Simulation summary

Compound, Symmetry, Theory, Result
Mg3Ta2NbN6, C2/m, WC, density of states within about 0.4 eV of the Fermi level 0.311 states/eV per atom
V5Cu, No. 65, hybrid DFT (HSE06), formation energy 0.06 eV/atom
Li2AuBr, No. 225, PET-MAD-S 1.6 (machine-learned potential), elastic constant C11 79.10 GPa; elastic constant C12 6.14 GPa; elastic constant C44 -2.61 GPa
Lu3SeS2, No. 164, DFT (r2SCAN), "density of states within about 0.2 eV of the Fermi level 0.432 states/eV per atom; Drude plasma energy (mean over directions) 5.470 eV; Drude plasma energy (in the basal plane) 5.583 eV; Drude plasma energy (along c) 5.236 eV; resistivity times mean free path, ρλ (mean over directions) 12.94 10⁻¹⁶ Ω m²; resistivity times mean free path, ρλ (in the basal plane) 12.51 10⁻¹⁶ Ω m²"